{"formula": "AgAu", "case": "thin (112̄0)-oriented layer, ~9 Å slab cut parallel to the {110} planes of the cubic parent structure", "xc": "DFT-PBEsol", "DOS near EF (about ±0.2 eV) [states/eV per atom]": 0.345}
{"formula": "Cd₅Se₄Te", "sg": "I4̄m2, no. 119", "xc": "MACE-MPA-0 (machine-learned potential)", "modulus of rigidity (Hill average) [GPa]": 12.91, "modulus of elasticity (Hill average) [GPa]": 34.80, "c11 [GPa]": 59.83, "c12 [GPa]": 21.81, "c13 [GPa]": 33.28, "c33 [GPa]": 46.74}